Computed values

Q: What does PBEsol give for Ir2Cu2S5O (P1)?
A: The formation energy is -0.34 eV/atom.